Pb2MgF6 [P-3m1] by HSE06@PBE -> theoretical band gap Eg 5.84 eV